Computed values

According to r2SCAN, Sr₂ZnAl₂ (C2/m) has a formation energy of -0.23 eV per atom. At the r2SCAN+rVV10 level, C₁₆H₁₂N₂ (P2₁/c) shows a volume of 8.7 Å³ per atom.